Formula  Symmetry  Case  Functional  PBE decomposition energy E_d (compound minus competing-phase mixture) [meV per atom]
CGaMo₂ MAX phase  P6₃/mmc  compare: mixture  PBE against the same mixture  6
NbNiB  Cmcm  compare: mixture  PBE against the same mixture  -3
Sr2ThO4  Pbam  compare: mixture  PBE against the same mixture  12
SiPN3  Cc  compare: mixture  PBE against the same mixture  12
AsAu₃Se₃  R3c  compare: mixture  PBE against the same mixture  46